Relaxed structures from a DFT study of Zn on Hf's site near the interface of amorphous HfO2 on amorphous In3GaZn2O8

They can include metastable forms and reference structures, such as a clean host or a free molecule. Learned potentials proposed many of the starting structures, and made any amorphous part.

A periodic cell (Ga10Hf39In30O160Zn21, charge +3, net moment 1 μB), relaxed in r2SCAN:
260
Lattice="11 0 0 0 11 0 0 0 26.6804" pbc="T T T"
O 7.872 0.911 0.053
In 1.704 9.247 0.25
O 4.351 5.735 0.328
O 5.063 0.022 0.531
Ga 0.829 4.092 0.742
O 3.448 8.252 0.719
O 10.483 5.402 0.916
In 9.628 1.831 0.955
Zn 4.998 1.903 1.058
O 0.348 7.805 1.143
O 7.004 5.325 1.426
Zn 6.894 7.387 1.45
O 7.42 9.606 1.491
O 8.816 7.351 1.624
In 9.665 9.373 1.78
O 0.571 2.618 1.923
In 4.798 9.501 1.944
O 0.706 10.223 1.907
In 1.876 0.96 1.991
O 1.92 5.067 1.979
Zn 7.16 0.458 2.077
In 3.638 6.505 2.099
O 3.557 2.171 2.416
Zn 5.903 4.127 2.414
In 8.875 5.239 2.359
Ga 0.711 6.465 2.417
O 9.164 0.371 2.459
O 6.401 2.279 2.499
O 9.12 3.174 2.785
O 5.373 7.619 2.754
O 3.128 10.426 2.955
Zn 3.019 3.811 3.284
O 2.099 7.35 3.293
O 5.823 10.73 3.45
O 4.601 5.024 3.463
O 10.474 5.93 3.669
In 1.528 9.261 3.712
Zn 4.268 0.87 3.816
O 10.251 9.092 3.886
Zn 7.702 2.388 3.965
In 0.012 3.349 3.977
O 0.686 1.242 4.245
O 7.859 5.606 4.269
In 9.919 0.122 4.51
In 5.753 6.572 4.651
In 9.222 7.388 4.669
O 1.857 3.973 4.777
O 7.256 8.074 4.922
O 7.99 0.701 4.974
In 6.64 9.959 5.281
O 3.511 1.375 5.466
O 9.829 3.631 5.642
O 7.075 3.097 5.723
O 3.841 6.944 5.653
Ga 8.172 4.609 5.832
O 1.853 9.369 5.761
In 1.552 1.071 6.211
In 2.636 5.288 6.18
O 4.743 9.756 6.261
O 6.246 5.46 6.397
O 10.633 0.029 6.512
O 9.93 7.911 6.542
Ga 3.363 8.51 6.506
Ga 4.282 0.451 6.878
Zn 5.556 3.612 6.876
In 7.66 1.406 7.016
Zn 0.318 9.17 6.979
O 7.408 10.35 7.21
O 5.574 1.641 7.405
O 8.823 5.308 7.422
O 3.898 4.276 7.489
O 1.087 5.483 7.504
In 10.612 3.947 7.676
O 2.775 0.287 7.892
O 0.886 2.225 7.891
Ga 9.179 7.037 7.934
O 9.116 2.331 8.093
Zn 6.393 6.064 8.208
O 2.854 8.099 8.231
In 10.358 0.59 8.568
O 6.358 4.098 8.812
O 7.573 7.534 8.753
O 0.513 9.769 8.851
Zn 1.52 6.718 8.99
In 7.063 9.632 9.107
Zn 2.16 1.928 9.331
O 10.445 7.011 9.273
Zn 5.448 1.293 9.433
In 2.673 9.777 9.516
In 4.354 4.46 9.625
O 5.051 10.365 9.602
O 7.319 1.26 9.695
O 9.071 10.036 9.75
In 8.042 3.384 9.786
O 10.069 4.235 9.777
O 4.014 2.432 9.85
O 5.314 6.434 9.853
Ga 10.536 8.796 10.242
O 2.687 5.659 10.251
O 10.462 1.201 10.532
O 2.325 0.443 10.715
O 1.347 8.039 10.684
Ga 9.854 5.89 10.777
In 7.04 7.037 11.043
O 1.708 2.961 11.149
In 8.542 0.604 11.249
O 8.059 5.252 11.206
In 3.81 7.182 11.165
O 6.734 9.087 11.219
O 9.234 7.644 11.349
In 10.665 3.044 11.591
O 3.591 9.161 11.568
Ga 5.207 10.111 11.586
Zn 0.78 0.347 11.823
O 8.549 2.719 11.809
In 3.584 1.911 11.896
O 4.126 4.076 12.053
In 2.069 4.784 12.145
O 10.936 5.228 12.144
O 10.816 9.667 12.126
O 5.469 0.898 12.221
O 5.456 6.75 12.57
In 1.323 8.271 12.762
Zn 8.139 4.232 12.989
O 10.836 1.488 13.143
O 2.679 6.63 13.139
In 9.048 8.836 13.051
O 8.139 10.771 13.083
Ga 5.033 5.082 13.272
O 2.666 0.91 13.523
O 5.253 9.851 13.665
O 1.369 3.789 13.909
O 6.456 4.122 13.866
O 10.649 7.364 13.865
Zn 5.864 8.022 14.044
O 7.735 7.699 14.088
Hf 6.334 0.486 14.227
Zn 0.094 5.33 14.306
Zn 3.407 10.251 14.318
O 9.261 4.616 14.545
Zn 9.73 0.646 14.563
Hf 1.292 1.934 14.617
O 2.125 8.744 14.671
O 4.269 5.284 14.978
O 5.18 1.97 15.12
Hf 3.048 6.941 15.33
O 8.04 0.59 15.397
O 0.433 10.978 15.389
O 10.39 2.425 15.535
Zn 8.288 6.71 15.58
O 4.793 8.004 15.665
Hf 5.777 3.944 15.825
O 1.335 5.974 15.823
O 2.422 2.307 16.244
O 3.112 10.689 16.238
O 5.834 10.79 16.158
O 6.839 5.546 16.415
O 7.456 2.912 16.478
Hf 9.273 3.899 16.464
O 9.701 6.008 16.738
Hf 1.344 9.742 16.671
Hf 4.293 1.2 16.848
O 7.562 8.037 17.023
Hf 5.736 8.997 17.172
Hf 7.763 0.981 17.332
O 2.473 7.852 17.297
O 10.787 8.359 17.335
O 4.529 3.464 17.358
O 0.143 4.074 17.555
Hf 0.618 6.465 17.67
O 9.444 10.741 17.664
Hf 2.064 3.337 17.899
O 9.28 2.16 18.191
O 8.629 4.753 18.241
O 5.909 1.317 18.293
Hf 6.957 6.17 18.342
Hf 9.005 8.847 18.301
O 5.268 7.435 18.438
O 4.441 9.953 18.525
O 7.19 10.079 18.522
O 1.288 10.698 18.462
O 3.353 1.874 18.681
O 2.154 5.208 18.719
O 0.908 2.17 19.136
Hf 10.49 0.576 19.221
O 6.022 4.806 19.3
Hf 5.216 3.009 19.436
Hf 3.536 8.184 19.354
Hf 10.145 3.684 19.465
O 10.673 5.846 19.525
O 8.329 7.23 19.477
O 1.433 7.729 19.727
O 10.001 9.513 19.967
Hf 5.897 10.723 20.048
Hf 2.498 0.677 20.095
O 6.806 2.427 20.498
Hf 1.519 5.795 20.645
O 4.504 1.057 20.738
O 9.826 1.95 20.693
O 8.722 4.476 20.703
O 3.595 6.616 20.651
O 2.692 9.7 20.73
O 5.076 9.071 20.915
O 0.627 0.189 21.006
O 4.262 3.71 21.119
O 0.504 3.986 21.067
Hf 9.272 6.342 21.114
Hf 0.668 9.082 21.193
O 7.327 10.684 21.404
O 2.289 1.922 21.731
O 0.07 6.984 21.884
Hf 7.491 3.473 21.976
Hf 0.312 2.124 22.094
O 8.022 7.614 22.093
Hf 4.382 5.504 22.199
O 6.4 5.197 22.357
O 2.253 5.642 22.54
Hf 4.134 2.158 22.645
Hf 3.892 9.135 22.582
Hf 8.182 9.528 22.665
O 1.942 8.565 22.822
O 10.194 9.422 22.797
O 4.169 0.036 23.12
O 8.838 5.338 23.071
O 6.184 2.366 23.265
O 8.873 2.593 23.292
O 4.79 7.364 23.272
O 4.032 4.063 23.614
O 0.599 0.662 23.74
O 0.423 3.237 23.825
Hf 7.246 6.567 23.774
Hf 1.341 6.867 23.818
O 7.237 8.634 24.266
O 8.58 10.906 24.3
Hf 9.716 4.186 24.539
O 3.211 1.851 24.569
Hf 7.487 1.716 24.682
Hf 10.494 10.246 24.693
O 6.117 0.182 24.925
O 10.92 5.897 24.9
O 3.742 9.194 24.864
O 5.754 5.79 24.992
O 2.799 6.308 25.061
O 0.562 8.492 25.244
Hf 4.11 0.12 25.254
Hf 1.171 1.894 25.279
O 8.063 3.471 25.548
O 8.387 6.252 25.489
Hf 3.858 4.308 25.585
Hf 4.478 7.372 25.576
Hf 7.274 9.861 26.017
O 10.818 0.567 26.213
O 10.604 3.127 26.212
O 9.271 9.131 26.226
O 5.313 3.151 26.337
O 2.172 3.507 26.296
Zn 6.777 4.704 26.291
Hf 10.019 7.091 26.333
O 2.373 0.306 26.512
O 6.038 8.3 26.597

A periodic cell (Ga10Hf39In30O160Zn21, charge +4), relaxed in r2SCAN:
260
Lattice="11 0 0 0 11 0 0 0 26.6804" pbc="T T T"
O 7.906 0.917 0.014
O 4.369 5.736 0.323
In 1.723 9.241 0.262
O 5.067 0.019 0.528
Ga 0.841 4.08 0.744
O 3.475 8.254 0.719
O 10.503 5.391 0.912
In 9.642 1.823 0.951
Zn 4.999 1.891 1.069
O 0.373 7.792 1.138
O 7.016 5.322 1.408
Zn 6.914 7.409 1.452
O 7.425 9.606 1.479
O 8.842 7.333 1.594
In 9.653 9.375 1.779
O 0.573 2.613 1.921
O 0.716 10.216 1.913
In 1.882 0.96 1.993
O 1.938 5.053 1.988
In 4.826 9.501 1.952
Zn 7.181 0.442 2.08
In 3.658 6.502 2.098
In 8.884 5.245 2.35
O 3.561 2.171 2.436
Zn 5.907 4.124 2.388
Ga 0.73 6.455 2.416
O 9.192 0.381 2.461
O 6.419 2.271 2.484
O 9.131 3.186 2.794
O 5.391 7.613 2.76
O 3.138 10.424 2.958
Zn 3.022 3.814 3.311
O 2.117 7.343 3.294
O 4.616 5.014 3.461
O 5.82 10.731 3.478
O 10.493 5.916 3.671
In 1.54 9.251 3.713
Zn 4.266 0.865 3.827
O 10.26 9.09 3.887
Zn 7.704 2.397 3.953
In 10.998 3.381 3.986
O 0.688 1.272 4.251
O 7.878 5.623 4.26
In 9.939 0.125 4.503
In 5.769 6.567 4.658
In 9.234 7.389 4.674
O 1.854 3.959 4.815
O 7.268 8.081 4.939
O 8.006 0.703 4.961
In 6.642 9.96 5.296
O 3.528 1.379 5.487
O 7.073 3.104 5.706
O 9.811 3.638 5.673
O 3.853 6.925 5.678
Ga 8.137 4.644 5.848
O 1.864 9.354 5.765
In 1.553 1.151 6.201
In 2.635 5.28 6.221
O 4.747 9.753 6.315
O 6.288 5.473 6.402
O 10.658 0.059 6.524
O 9.931 7.935 6.55
Ga 3.366 8.495 6.508
Ga 4.293 0.458 6.901
Zn 5.546 3.617 6.882
In 7.687 1.435 6.97
Zn 0.328 9.191 6.976
O 7.427 10.384 7.219
O 5.601 1.638 7.428
O 8.829 5.328 7.438
O 3.877 4.25 7.51
O 1.074 5.514 7.545
In 10.581 3.976 7.698
O 2.762 0.342 7.906
O 0.878 2.27 7.907
Ga 9.165 7.063 7.932
O 9.1 2.319 8.149
Zn 6.38 6.083 8.212
O 2.829 8.091 8.241
In 10.368 0.596 8.583
O 6.352 4.109 8.837
O 7.564 7.556 8.76
O 0.526 9.767 8.871
Zn 1.461 6.727 9.032
In 7.069 9.659 9.107
Zn 2.18 1.939 9.305
O 10.434 7.039 9.282
Zn 5.483 1.349 9.438
In 2.686 9.788 9.486
In 4.333 4.486 9.603
O 5.051 10.428 9.575
O 9.075 10.095 9.747
O 7.329 1.305 9.825
O 10.032 4.263 9.8
O 4.017 2.45 9.869
In 8.017 3.409 9.85
O 5.283 6.455 9.852
O 2.641 5.641 10.263
Ga 10.517 8.838 10.259
O 10.523 1.216 10.562
O 2.332 0.469 10.669
O 1.335 7.961 10.712
Ga 9.817 5.933 10.801
In 7.003 7.075 11.073
O 1.7 2.949 11.175
O 8.029 5.286 11.244
In 3.744 7.196 11.163
O 6.703 9.129 11.192
In 8.611 0.599 11.322
O 9.194 7.698 11.319
O 3.567 9.192 11.488
In 10.654 3.085 11.609
Ga 5.179 10.137 11.555
Zn 0.886 0.413 11.89
In 3.595 1.951 11.914
O 8.57 2.747 11.892
O 10.885 9.704 12.046
O 4.093 4.081 12.084
O 10.904 5.243 12.147
O 5.446 0.916 12.239
In 2.039 4.785 12.185
O 5.378 6.764 12.555
In 1.21 8.211 12.847
Zn 8.135 4.3 13.034
O 10.773 1.405 13.111
In 9.12 8.743 13.148
O 8.19 10.707 13.139
O 2.634 6.62 13.152
Ga 5.008 5.099 13.286
O 2.49 0.864 13.405
O 5.186 9.861 13.624
O 1.236 3.787 13.897
O 6.442 4.164 13.894
O 10.609 7.535 13.993
O 7.636 7.63 14.009
Zn 5.796 8.045 14.025
Hf 6.305 0.466 14.234
Zn 10.989 5.578 14.251
Zn 3.34 10.271 14.273
Zn 9.674 0.569 14.583
Hf 1.171 1.948 14.66
O 9.153 4.872 14.655
O 2.177 8.73 14.681
O 4.223 5.254 14.984
O 5.171 1.961 15.114
Hf 3.024 6.927 15.349
O 0.387 10.886 15.34
O 7.981 0.573 15.439
O 10.33 2.322 15.472
Zn 8.132 6.571 15.496
O 4.784 7.97 15.673
Hf 5.746 3.941 15.845
O 1.269 6.003 15.848
O 5.746 10.741 16.101
O 2.412 2.299 16.195
O 3.055 10.705 16.197
Hf 9.361 3.767 16.373
O 7.482 2.951 16.467
O 6.706 5.579 16.469
Hf 1.306 9.715 16.63
Hf 4.269 1.163 16.833
O 7.569 8.026 16.976
O 9.52 5.927 17.087
Hf 5.737 8.991 17.149
O 2.485 7.816 17.315
O 10.78 8.308 17.336
Hf 7.781 1.012 17.369
O 4.474 3.465 17.361
O 0.184 4.057 17.513
Hf 0.719 6.49 17.748
O 9.445 10.753 17.674
Hf 2.114 3.329 17.872
O 8.812 5.023 18.018
O 5.909 1.314 18.25
O 9.268 2.21 18.201
Hf 9.004 8.831 18.279
Hf 6.896 6.214 18.371
O 1.276 10.688 18.434
O 5.269 7.448 18.456
O 4.437 9.956 18.494
O 7.185 10.078 18.488
O 3.354 1.832 18.654
O 2.188 5.182 18.739
O 0.929 2.174 19.12
Hf 10.507 0.566 19.22
O 6.081 4.747 19.265
Hf 5.22 2.978 19.439
Hf 3.542 8.197 19.378
Hf 10.23 3.68 19.45
O 10.72 5.824 19.531
O 8.327 7.241 19.472
O 1.451 7.701 19.709
O 10.016 9.496 19.947
Hf 5.905 10.712 20.039
Hf 2.501 0.668 20.093
O 6.82 2.376 20.472
O 8.686 4.475 20.535
O 4.511 1.048 20.717
O 9.85 1.962 20.684
Hf 1.554 5.777 20.681
O 3.613 6.611 20.662
O 2.687 9.693 20.721
O 5.066 9.064 20.89
O 0.628 0.176 20.998
O 4.274 3.703 21.107
O 0.517 3.975 21.077
Hf 9.288 6.311 21.092
Hf 0.665 9.067 21.192
O 7.335 10.64 21.387
O 2.299 1.909 21.728
Hf 7.552 3.447 21.928
O 0.094 6.963 21.87
Hf 0.318 2.102 22.113
O 8.057 7.584 22.084
Hf 4.415 5.49 22.212
O 6.433 5.165 22.33
Hf 4.156 2.147 22.645
O 2.281 5.623 22.559
Hf 3.902 9.124 22.589
Hf 8.203 9.501 22.66
O 1.957 8.552 22.811
O 10.219 9.401 22.787
O 8.871 5.273 22.984
O 4.188 0.027 23.109
O 6.224 2.349 23.214
O 8.92 2.566 23.258
O 4.816 7.355 23.256
O 4.067 4.045 23.615
O 0.615 0.649 23.735
O 0.451 3.228 23.825
Hf 7.276 6.537 23.757
Hf 1.365 6.86 23.832
O 7.267 8.603 24.257
O 8.604 10.882 24.278
Hf 9.733 4.184 24.53
Hf 7.519 1.691 24.649
O 3.231 1.839 24.565
Hf 10.514 10.228 24.693
O 3.759 9.182 24.847
O 6.134 0.172 24.919
O 10.947 5.881 24.893
O 5.777 5.782 24.976
O 2.822 6.294 25.062
O 0.586 8.477 25.244
Hf 4.127 0.108 25.253
Hf 1.186 1.882 25.28
O 8.443 6.195 25.429
O 8.058 3.465 25.489
Hf 3.861 4.306 25.587
Hf 4.509 7.368 25.573
Hf 7.295 9.851 26.024
O 10.838 0.549 26.208
O 10.607 3.115 26.202
O 9.29 9.114 26.215
O 2.181 3.494 26.297
Zn 6.785 4.681 26.28
Hf 10.043 7.081 26.333
O 5.309 3.163 26.366
O 2.389 0.297 26.511
O 6.057 8.284 26.572

A periodic cell (Ga10Hf39In30O160Zn21), relaxed in r2SCAN:
260
Lattice="11 0 0 0 11 0 0 0 26.6804" pbc="T T T"
O 4.367 5.731 0.311
In 1.735 9.239 0.268
O 5.089 10.989 0.49
Ga 0.835 4.071 0.741
O 3.49 8.251 0.708
In 9.618 1.821 0.945
O 10.506 5.38 0.897
Zn 5.088 1.85 1.086
O 0.409 7.767 1.11
O 7.018 5.271 1.404
Zn 6.898 7.355 1.415
O 8.846 7.325 1.534
O 7.425 9.668 1.474
In 9.614 9.373 1.786
O 0.589 2.597 1.905
O 0.705 10.197 1.896
In 1.884 0.943 1.998
O 1.945 5.046 1.969
In 4.876 9.496 1.952
In 3.666 6.493 2.094
In 8.89 5.257 2.338
Zn 7.235 0.393 2.351
O 3.583 2.142 2.421
Ga 0.74 6.448 2.404
O 9.248 0.394 2.474
O 6.45 2.258 2.498
Zn 5.941 4.102 2.459
O 9.155 3.191 2.746
O 5.393 7.595 2.75
O 3.134 10.394 2.922
Zn 3.038 3.789 3.293
O 2.125 7.339 3.275
O 4.609 5.011 3.452
O 5.778 10.685 3.555
O 10.501 5.931 3.657
In 1.537 9.241 3.707
Zn 4.237 0.837 3.848
O 10.257 9.069 3.876
Zn 7.771 2.453 3.969
In 0.003 3.354 3.988
O 7.878 5.615 4.225
O 0.707 1.246 4.254
In 9.95 0.106 4.519
In 5.759 6.575 4.67
In 9.238 7.365 4.693
O 1.859 3.952 4.775
O 8.005 0.685 4.921
O 7.28 8.09 4.872
In 6.638 9.933 5.346
O 3.503 1.324 5.505
O 9.766 3.614 5.618
O 7.026 3.103 5.662
O 3.824 6.909 5.67
O 1.848 9.309 5.758
Ga 8.068 4.652 5.85
In 1.544 1.116 6.24
In 2.6 5.253 6.236
O 6.312 5.519 6.378
O 4.747 9.7 6.352
O 10.657 0.023 6.517
Ga 3.349 8.464 6.534
O 9.902 7.947 6.563
Ga 4.271 0.407 6.934
In 7.633 1.446 6.933
Zn 5.497 3.6 6.911
Zn 0.334 9.16 7.006
O 7.474 10.373 7.213
O 5.58 1.58 7.423
O 8.842 5.325 7.404
O 3.823 4.254 7.53
O 0.994 5.511 7.473
In 10.552 3.954 7.664
O 2.734 0.277 7.908
O 0.848 2.243 7.908
Ga 9.153 7.047 7.947
O 9.061 2.316 8.086
Zn 6.336 6.072 8.198
O 2.8 8.087 8.256
In 10.288 0.571 8.563
O 7.54 7.546 8.747
O 6.334 4.1 8.831
O 0.486 9.758 8.88
Zn 1.458 6.694 8.992
In 7.045 9.651 9.099
Zn 2.131 1.948 9.345
O 10.421 7.02 9.292
Zn 5.452 1.331 9.435
In 2.63 9.779 9.541
In 4.302 4.476 9.6
O 5.037 10.399 9.57
O 9.044 10.045 9.737
O 7.304 1.271 9.809
In 7.995 3.357 9.832
O 9.992 4.235 9.778
O 5.248 6.459 9.845
O 3.996 2.441 9.872
O 2.627 5.642 10.263
Ga 10.496 8.793 10.276
O 10.424 1.216 10.509
O 2.311 0.461 10.722
Ga 9.784 5.897 10.787
O 1.341 8.021 10.76
In 6.98 7.056 11.042
O 1.677 2.972 11.171
O 7.987 5.252 11.229
In 3.701 7.207 11.157
O 6.693 9.108 11.195
In 8.562 0.56 11.309
O 9.147 7.647 11.326
O 3.591 9.195 11.541
Ga 5.188 10.139 11.546
In 10.63 3.041 11.582
Zn 0.758 0.334 11.805
In 3.553 1.921 11.91
O 8.532 2.719 11.894
O 4.076 4.071 12.091
O 10.868 5.203 12.132
O 10.749 9.682 12.07
O 5.451 0.907 12.242
In 2.013 4.793 12.167
O 5.361 6.762 12.552
In 1.177 8.239 12.866
Zn 8.137 4.278 13.017
O 10.848 1.463 13.114
In 9.088 8.72 13.144
O 8.124 10.699 13.126
O 2.619 6.625 13.175
Ga 4.992 5.095 13.274
O 2.648 0.982 13.565
O 5.21 9.863 13.671
O 6.446 4.196 13.9
O 1.272 3.9 13.961
O 10.597 7.523 14.008
Zn 5.779 8.037 14.017
O 7.619 7.654 14.061
Hf 6.341 0.462 14.2
Zn 10.988 5.585 14.227
Zn 3.358 10.307 14.278
Zn 9.75 0.619 14.575
Hf 1.201 2.043 14.607
O 9.156 4.853 14.654
O 2.192 8.75 14.697
O 4.232 5.262 14.99
O 5.219 1.979 15.139
Hf 3.027 6.929 15.33
O 0.419 10.875 15.344
O 8.033 0.644 15.399
Zn 8.158 6.532 15.466
O 10.415 2.34 15.571
O 4.783 7.972 15.695
Hf 5.764 3.953 15.839
O 1.296 6.025 15.887
O 5.838 10.777 16.144
O 2.437 2.3 16.22
O 3.121 10.678 16.25
Hf 9.392 3.764 16.369
O 7.497 2.977 16.491
O 6.715 5.597 16.473
Hf 1.339 9.732 16.61
Hf 4.284 1.189 16.82
O 7.562 8.045 17.008
O 9.534 5.95 17.104
Hf 5.74 9.007 17.144
Hf 7.777 1.01 17.328
O 4.49 3.501 17.372
O 2.513 7.825 17.36
O 10.8 8.324 17.352
O 0.202 4.101 17.553
O 9.448 10.758 17.658
Hf 0.726 6.5 17.76
Hf 2.122 3.342 17.869
O 8.829 5.022 18.027
O 9.267 2.208 18.222
O 5.914 1.337 18.258
Hf 9.015 8.84 18.27
Hf 6.918 6.231 18.36
O 1.284 10.706 18.444
O 5.284 7.46 18.475
O 4.457 9.958 18.527
O 7.202 10.098 18.517
O 3.368 1.859 18.664
O 2.208 5.197 18.767
O 0.935 2.186 19.122
Hf 10.509 0.579 19.201
O 6.091 4.774 19.274
Hf 5.229 3.003 19.429
Hf 10.229 3.688 19.445
Hf 3.541 8.202 19.355
O 8.346 7.252 19.478
O 10.725 5.836 19.554
O 1.446 7.711 19.731
O 10.017 9.515 19.948
Hf 5.92 10.731 20.04
Hf 2.505 0.677 20.081
O 6.824 2.401 20.475
O 8.692 4.482 20.545
O 4.517 1.066 20.72
O 9.859 1.963 20.684
Hf 1.556 5.785 20.686
O 3.619 6.638 20.678
O 2.7 9.702 20.717
O 5.096 9.087 20.916
O 0.636 0.186 20.996
O 4.276 3.722 21.105
O 0.517 3.982 21.085
Hf 9.293 6.317 21.097
Hf 0.67 9.082 21.189
O 7.34 10.668 21.405
O 2.302 1.92 21.72
Hf 7.549 3.466 21.933
O 0.093 6.969 21.887
Hf 0.317 2.109 22.108
O 8.057 7.591 22.084
Hf 4.417 5.505 22.215
O 6.433 5.184 22.332
Hf 4.16 2.156 22.636
O 2.283 5.633 22.564
Hf 3.912 9.131 22.58
Hf 8.205 9.508 22.663
O 1.962 8.561 22.805
O 10.226 9.398 22.782
O 8.872 5.287 22.983
O 4.182 0.036 23.1
O 6.218 2.362 23.198
O 8.939 2.578 23.235
O 4.823 7.362 23.261
O 4.066 4.055 23.614
O 0.618 0.654 23.727
O 0.456 3.235 23.823
Hf 7.278 6.559 23.772
Hf 1.362 6.875 23.835
O 8.625 10.897 24.239
O 7.275 8.62 24.259
Hf 9.736 4.201 24.525
Hf 7.541 1.688 24.631
O 3.227 1.845 24.552
Hf 10.512 10.234 24.694
O 3.767 9.191 24.839
O 6.139 0.184 24.89
O 10.95 5.891 24.89
O 5.781 5.782 24.978
O 2.817 6.308 25.057
Hf 4.133 0.117 25.246
O 0.591 8.491 25.236
Hf 1.184 1.882 25.277
O 8.039 3.5 25.431
O 8.451 6.211 25.417
Hf 3.863 4.302 25.588
Hf 4.513 7.375 25.578
Hf 7.282 9.9 26.079
O 10.851 0.549 26.198
O 10.594 3.11 26.19
O 9.288 9.134 26.204
O 2.17 3.503 26.278
Zn 6.755 4.644 26.289
Hf 10.037 7.098 26.344
O 5.288 3.132 26.352
O 2.396 0.3 26.499
O 7.945 0.961 26.596
O 6.057 8.281 26.561
